Calculated properties

- Ca2Cu3Si (R-3m), fixed Ca2Ir3Si cell: HISS density of states within about 0.2 eV of the Fermi energy 0.343 states/eV per atom